[PBEsol (partly with r²SCAN force constants) + T-matrix and Boltzmann transport] germanium-I, interstitial Mg, charge state +2, free-carrier scattering neglected, defect concentration 1 × 10²⁰ cm⁻³ (remark: the same calculation in r2SCAN missed its lab check on dopants that give free carriers; the host's gap nearly or wholly closes in this functional): ⟨τph-def⁻¹⟩ at 0.5 THz (IFC perturbation only) = 0.0032 ns⁻¹, ⟨τph-def⁻¹⟩ at 1 THz (IFC perturbation only) = 0.079 ns⁻¹, ⟨τph-def⁻¹⟩ at 1.5 THz (IFC perturbation only) = 1.3 ns⁻¹, ⟨τph-def⁻¹⟩ at 2 THz (IFC perturbation only) = 18 ns⁻¹, ⟨τph-def⁻¹⟩ at 3 THz (IFC perturbation only) = 47 ns⁻¹, ⟨τph-def⁻¹⟩ at 4 THz (IFC perturbation only) = 59 ns⁻¹
[HSE06 (partly with r²SCAN force constants) + T-matrix and Boltzmann transport] 3C-SiC in F-43m, La on Si's site, neutral, 1 unpaired electron, 1e20 defects/cm³ (remark: the same calculation in r2SCAN missed its lab check; leaves out scattering by the defect's spin or reorientation; from a small supercell, whose images affect the defect strongly): ⟨τph-def⁻¹⟩ at 2 THz (IFC perturbation only) = 1.4 ns⁻¹, ⟨τph-def⁻¹⟩ at 3 THz (IFC perturbation only) = 13 ns⁻¹, ⟨τph-def⁻¹⟩ at 4 THz (IFC perturbation only) = 220 ns⁻¹, ⟨τph-def⁻¹⟩ at 6 THz (IFC perturbation only) = 190 ns⁻¹, ⟨τph-def⁻¹⟩ at 8 THz (IFC perturbation only) = 140 ns⁻¹, ⟨τph-def⁻¹⟩ at 12 THz (IFC perturbation only) = 65 ns⁻¹
[HSE06 (partly with r²SCAN force constants) + T-matrix and Boltzmann transport] silicon-I, interstitial H, charge state -1, free-carrier scattering neglected, defect concentration 1 × 10²⁰ cm⁻³ (remark: the same calculation in r2SCAN missed its lab check on dopants that give free carriers; from a small supercell, whose images affect the defect strongly): ⟨τph-def⁻¹⟩ at 1 THz (IFC perturbation only) = 0.018 ns⁻¹, ⟨τph-def⁻¹⟩ at 1.5 THz (IFC perturbation only) = 0.10 ns⁻¹, ⟨τph-def⁻¹⟩ at 2 THz (IFC perturbation only) = 0.38 ns⁻¹, ⟨τph-def⁻¹⟩ at 3 THz (IFC perturbation only) = 17 ns⁻¹, ⟨τph-def⁻¹⟩ at 4 THz (IFC perturbation only) = 84 ns⁻¹, ⟨τph-def⁻¹⟩ at 6 THz (IFC perturbation only) = 48 ns⁻¹
[r²SCAN + T-matrix and Boltzmann transport] zinc-blende gallium arsenide, interstitial Ni, electrically neutral, 1x10^20 defects/cc (remark: this method missed its lab check): ⟨τph-def⁻¹⟩ at 0.5 THz (IFC perturbation only) = 0.014 ns⁻¹, ⟨τph-def⁻¹⟩ at 1 THz (IFC perturbation only) = 0.31 ns⁻¹, ⟨τph-def⁻¹⟩ at 1.5 THz (IFC perturbation only) = 3.9 ns⁻¹, ⟨τph-def⁻¹⟩ at 2 THz (IFC perturbation only) = 41 ns⁻¹, ⟨τph-def⁻¹⟩ at 3 THz (IFC perturbation only) = 47 ns⁻¹, ⟨τph-def⁻¹⟩ at 4 THz (IFC perturbation only) = 57 ns⁻¹
[PBEsol (partly with r²SCAN force constants) + T-matrix and Boltzmann transport] indium gallium zinc oxide in R3m, No. 160, interstitial F, ordered cell, defect charge -1, defect density 1e20 cm⁻³, scattering by free carriers not included (remark: the same calculation in r2SCAN missed its lab check on dopants that give free carriers; the defect's scattering is probably a little low; the real, disordered material conducts heat much less well): ⟨τph-def⁻¹⟩ at 0.5 THz (IFC perturbation only) = 0.030 ns⁻¹, ⟨τph-def⁻¹⟩ at 1 THz (IFC perturbation only) = 0.46 ns⁻¹, ⟨τph-def⁻¹⟩ at 1.5 THz (IFC perturbation only) = 2.3 ns⁻¹, ⟨τph-def⁻¹⟩ at 2 THz (IFC perturbation only) = 10 ns⁻¹, ⟨τph-def⁻¹⟩ at 3 THz (IFC perturbation only) = 32 ns⁻¹, ⟨τph-def⁻¹⟩ at 4 THz (IFC perturbation only) = 37 ns⁻¹
[PBEsol (partly with r²SCAN force constants) + T-matrix and Boltzmann transport] β-gallium oxide in C2/m, No. 12, O-site N, 3-fold O site (bonded to 2 tetrahedral Ga), q = -1, without phonon–carrier scattering, defect density 1e20 cm⁻³ (remark: the same calculation in r2SCAN missed its lab check on dopants that give free carriers; the defect's scattering is probably a little low; the longest shear waves are probably too slow): ⟨τph-def⁻¹⟩ at 1 THz (IFC perturbation only) = 0.052 ns⁻¹
[r²SCAN + T-matrix and Boltzmann transport] rock-salt magnesium oxide, Mg-site Co, 1×10^20 uncharged defects per cm³, each with 3 unpaired electrons (remark: this method missed its lab check; leaves out scattering by the defect's spin or reorientation): ⟨τph-def⁻¹⟩ at 2 THz (IFC perturbation only) = 0.019 ns⁻¹, ⟨τph-def⁻¹⟩ at 3 THz (IFC perturbation only) = 0.093 ns⁻¹, ⟨τph-def⁻¹⟩ at 4 THz (IFC perturbation only) = 0.29 ns⁻¹, ⟨τph-def⁻¹⟩ at 6 THz (IFC perturbation only) = 1.4 ns⁻¹, ⟨τph-def⁻¹⟩ at 8 THz (IFC perturbation only) = 6.3 ns⁻¹, ⟨τph-def⁻¹⟩ at 12 THz (IFC perturbation only) = 18 ns⁻¹
[HSE06 (partly with r²SCAN force constants) + T-matrix and Boltzmann transport] zinc-blende GeSi, interstitial Cu, ordered cell, defect charge +1, defect density 1e20 cm⁻³, scattering by free carriers not included (remark: the same calculation in r2SCAN missed its lab check on dopants that give free carriers; the real, disordered material conducts heat much less well): ⟨τph-def⁻¹⟩ at 0.5 THz (IFC perturbation only) = 0.0024 ns⁻¹, ⟨τph-def⁻¹⟩ at 1 THz (IFC perturbation only) = 0.044 ns⁻¹, ⟨τph-def⁻¹⟩ at 1.5 THz (IFC perturbation only) = 0.31 ns⁻¹, ⟨τph-def⁻¹⟩ at 2 THz (IFC perturbation only) = 2.4 ns⁻¹, ⟨τph-def⁻¹⟩ at 3 THz (IFC perturbation only) = 25 ns⁻¹, ⟨τph-def⁻¹⟩ at 4 THz (IFC perturbation only) = 11 ns⁻¹
[PBEsol (partly with r²SCAN force constants) + T-matrix and Boltzmann transport] carbon in Fd-3m, No. 227, Cl at a substitutional site, charge state +2, 1 unpaired electron, free-carrier scattering neglected, defect concentration 1 × 10²⁰ cm⁻³ (remark: the same calculation in r2SCAN missed its lab check on dopants that give free carriers; leaves out scattering by the defect's spin or reorientation; from a small supercell, whose images affect the defect strongly; the force constants are rough): ⟨τph-def⁻¹⟩ at 4 THz (IFC perturbation only) = 21 ns⁻¹, ⟨τph-def⁻¹⟩ at 6 THz (IFC perturbation only) = 400 ns⁻¹, ⟨τph-def⁻¹⟩ at 8 THz (IFC perturbation only) = 58 ns⁻¹, ⟨τph-def⁻¹⟩ at 12 THz (IFC perturbation only) = 95 ns⁻¹, ⟨τph-def⁻¹⟩ at 16 THz (IFC perturbation only) = 170 ns⁻¹, ⟨τph-def⁻¹⟩ at 24 THz (IFC perturbation only) = 110 ns⁻¹
[HSE06 (partly with r²SCAN force constants) + T-matrix and Boltzmann transport] wurtzite aluminum nitride, Al-site C, charge state +1, free-carrier scattering neglected, defect concentration 1 × 10²⁰ cm⁻³ (remark: the same calculation in r2SCAN missed its lab check on dopants that give free carriers; the defect's scattering is probably a little low): ⟨τph-def⁻¹⟩ at 2 THz (IFC perturbation only) = 0.051 ns⁻¹, ⟨τph-def⁻¹⟩ at 3 THz (IFC perturbation only) = 0.38 ns⁻¹, ⟨τph-def⁻¹⟩ at 4 THz (IFC perturbation only) = 1.7 ns⁻¹, ⟨τph-def⁻¹⟩ at 6 THz (IFC perturbation only) = 14 ns⁻¹, ⟨τph-def⁻¹⟩ at 8 THz (IFC perturbation only) = 67 ns⁻¹, ⟨τph-def⁻¹⟩ at 12 THz (IFC perturbation only) = 80 ns⁻¹
[PBEsol (partly with r²SCAN force constants) + T-matrix and Boltzmann transport] alpha-alumina in R-3c, No. 167, Al-site vanadium, charge state -1, 3 unpaired electrons, free-carrier scattering neglected, defect concentration 1 × 10²⁰ cm⁻³ (remark: the same calculation in r2SCAN missed its lab check on dopants that give free carriers; the defect's scattering is probably a little low; leaves out scattering by the defect's spin or reorientation): ⟨τph-def⁻¹⟩ at 2 THz (IFC perturbation only) = 0.22 ns⁻¹, ⟨τph-def⁻¹⟩ at 3 THz (IFC perturbation only) = 1.2 ns⁻¹, ⟨τph-def⁻¹⟩ at 4 THz (IFC perturbation only) = 4.0 ns⁻¹, ⟨τph-def⁻¹⟩ at 6 THz (IFC perturbation only) = 27 ns⁻¹, ⟨τph-def⁻¹⟩ at 8 THz (IFC perturbation only) = 44 ns⁻¹, ⟨τph-def⁻¹⟩ at 12 THz (IFC perturbation only) = 95 ns⁻¹
[r²SCAN + T-matrix and Boltzmann transport] zinc-blende indium phosphide in F-43m, No. 216, P-site Si, charge state -1, free-carrier scattering neglected, defect concentration 1 × 10²⁰ cm⁻³ (remark: this method missed its lab check on dopants that give free carriers; the defect's scattering is probably a little low; the change in the bonds probably reaches beyond the atoms calculated): ⟨τph-def⁻¹⟩ at 0.5 THz (IFC perturbation only) = 0.0043 ns⁻¹, ⟨τph-def⁻¹⟩ at 1 THz (IFC perturbation only) = 0.11 ns⁻¹, ⟨τph-def⁻¹⟩ at 1.5 THz (IFC perturbation only) = 2.6 ns⁻¹, ⟨τph-def⁻¹⟩ at 2 THz (IFC perturbation only) = 21 ns⁻¹, ⟨τph-def⁻¹⟩ at 3 THz (IFC perturbation only) = 18 ns⁻¹
[r²SCAN + T-matrix and Boltzmann transport] cubic boron arsenide in F-43m, No. 216, B-site Sb, charge state +1, 1 unpaired electron, free-carrier scattering neglected, defect concentration 1 × 10²⁰ cm⁻³ (remark: this method missed its lab check on dopants that give free carriers; leaves out scattering by the defect's spin or reorientation): ⟨τph-def⁻¹⟩ at 1.5 THz (IFC perturbation only) = 3.9 ns⁻¹, ⟨τph-def⁻¹⟩ at 2 THz (IFC perturbation only) = 91 ns⁻¹, ⟨τph-def⁻¹⟩ at 3 THz (IFC perturbation only) = 100 ns⁻¹, ⟨τph-def⁻¹⟩ at 4 THz (IFC perturbation only) = 59 ns⁻¹, ⟨τph-def⁻¹⟩ at 6 THz (IFC perturbation only) = 63 ns⁻¹, ⟨τph-def⁻¹⟩ at 8 THz (IFC perturbation only) = 50 ns⁻¹
[r²SCAN + T-matrix and Boltzmann transport] α-gallium nitride, Ga-site Cu, charge state -1, 1 unpaired electron, free-carrier scattering neglected, defect concentration 1 × 10²⁰ cm⁻³ (remark: this method missed its lab check on dopants that give free carriers; the defect's scattering is probably a little low; leaves out scattering by the defect's spin or reorientation): ⟨τph-def⁻¹⟩ at 1 THz (IFC perturbation only) = 2.5 ns⁻¹, ⟨τph-def⁻¹⟩ at 1.5 THz (IFC perturbation only) = 20 ns⁻¹, ⟨τph-def⁻¹⟩ at 2 THz (IFC perturbation only) = 99 ns⁻¹, ⟨τph-def⁻¹⟩ at 3 THz (IFC perturbation only) = 120 ns⁻¹, ⟨τph-def⁻¹⟩ at 4 THz (IFC perturbation only) = 100 ns⁻¹, ⟨τph-def⁻¹⟩ at 6 THz (IFC perturbation only) = 51 ns⁻¹
[r²SCAN + T-matrix and Boltzmann transport] zinc-blende boron nitride, interstitial Na, charge state +1, free-carrier scattering neglected, defect concentration 1 × 10²⁰ cm⁻³ (remark: this method missed its lab check on dopants that give free carriers; the defect's scattering is probably a little low): ⟨τph-def⁻¹⟩ at 3 THz (IFC perturbation only) = 0.66 ns⁻¹, ⟨τph-def⁻¹⟩ at 4 THz (IFC perturbation only) = 2.2 ns⁻¹, ⟨τph-def⁻¹⟩ at 6 THz (IFC perturbation only) = 14 ns⁻¹, ⟨τph-def⁻¹⟩ at 8 THz (IFC perturbation only) = 52 ns⁻¹, ⟨τph-def⁻¹⟩ at 12 THz (IFC perturbation only) = 240 ns⁻¹, ⟨τph-def⁻¹⟩ at 16 THz (IFC perturbation only) = 200 ns⁻¹
[HSE06 (partly with r²SCAN force constants) + T-matrix and Boltzmann transport] 3C-gallium phosphide, P-site H, uncharged, H shifted off its lattice site, akin to an interstitial next to a vacancy, 1E20 defects per cm³ (remark: the same calculation in r2SCAN missed its lab check): ⟨τph-def⁻¹⟩ at 0.5 THz (IFC perturbation only) = 0.040 ns⁻¹, ⟨τph-def⁻¹⟩ at 1 THz (IFC perturbation only) = 0.84 ns⁻¹, ⟨τph-def⁻¹⟩ at 1.5 THz (IFC perturbation only) = 8.3 ns⁻¹, ⟨τph-def⁻¹⟩ at 2 THz (IFC perturbation only) = 110 ns⁻¹, ⟨τph-def⁻¹⟩ at 3 THz (IFC perturbation only) = 85 ns⁻¹
[r²SCAN + T-matrix and Boltzmann transport] rutile tin dioxide, Sn-site Er, charge state -1, free-carrier scattering neglected, defect concentration 1 × 10²⁰ cm⁻³ (remark: this method missed its lab check on dopants that give free carriers; the defect's scattering is probably a little low): ⟨τph-def⁻¹⟩ at 1.5 THz (IFC perturbation only) = 0.50 ns⁻¹, ⟨τph-def⁻¹⟩ at 2 THz (IFC perturbation only) = 7.3 ns⁻¹, ⟨τph-def⁻¹⟩ at 3 THz (IFC perturbation only) = 37 ns⁻¹, ⟨τph-def⁻¹⟩ at 4 THz (IFC perturbation only) = 33 ns⁻¹, ⟨τph-def⁻¹⟩ at 6 THz (IFC perturbation only) = 45 ns⁻¹, ⟨τph-def⁻¹⟩ at 8 THz (IFC perturbation only) = 53 ns⁻¹
[r²SCAN + T-matrix and Boltzmann transport] w-indium nitride, In-site Sn, charge state +1, free-carrier scattering neglected, defect concentration 1 × 10²⁰ cm⁻³ (remark: this method missed its lab check on dopants that give free carriers; the defect's scattering is probably a little low): ⟨τph-def⁻¹⟩ at 0.5 THz (IFC perturbation only) = 0.0033 ns⁻¹, ⟨τph-def⁻¹⟩ at 1 THz (IFC perturbation only) = 0.052 ns⁻¹, ⟨τph-def⁻¹⟩ at 1.5 THz (IFC perturbation only) = 0.25 ns⁻¹, ⟨τph-def⁻¹⟩ at 2 THz (IFC perturbation only) = 0.86 ns⁻¹, ⟨τph-def⁻¹⟩ at 3 THz (IFC perturbation only) = 7.6 ns⁻¹, ⟨τph-def⁻¹⟩ at 4 THz (IFC perturbation only) = 10 ns⁻¹